{"formula": "S in place of N at the interface of Pt(311) on GaN(10-10)", "case": "2.02×10¹⁴ per cm²", "xc": "DFT (r2SCAN)", "remark": "a lone dopant may differ; an idealized interface; this method failed its lab check on Si and Ge", "energy at the N site in bulk GaN relative to the main interface site [eV]": 2.64, "ΔE (replacing N in GaN atomic layer 6, with respect to the main interface site) [eV]": 2.15, "relative energy ΔE at the substitutional N site in the third atomic layer of GaN (main interface site taken as zero) [eV]": 0.98, "ΔE (substituting for N in GaN atomic layer 2, relative to the main interface site) [eV]": 0.89, "energy with respect to the main interfacial site when replacing nitrogen in the first atomic layer of GaN [eV]": 0.00}
{"formula": "P-3m1 Ni2In3(10-10) on C2/c CaAl4O7(100)", "xc": "r²SCAN+rVV10 with HSE06 band edges", "remark": "this method failed a lab check: a barrier's change between two metals on one substrate", "electron barrier height [eV]": 2.12, "hole barrier height [eV]": 3.76}